DFT results

Task: estimate the PBEsol ΔSCF on r2SCAN+rVV10 geometries result for a B atom (in BCl2; bonded to 2 Cl, and to Ge of the surface) of reacted BCl3 (split into BCl2 (on Ge) and Cl (on Si)) on bare Si0.5Ge0.5(100), with buckled dimers (p(2×2)) (coverage 0.82 per nm²) (remark: its lab check passed, but had no case like this; one random arrangement of the alloy; other products may be lower; less sure, as electrons probably drifted into a level that the hole pulls down).
Answer: BE(B 1s) relative to E_vac of the surface prior to adsorption (single-line experimental calibration) 196.28 eV